Q: What does r2SCAN+rVV10 give for Mo<sub>3</sub>S<sub>7</sub> (Cmcm)?
A: The E<sub>f</sub> is -0.62 eV atom⁻¹.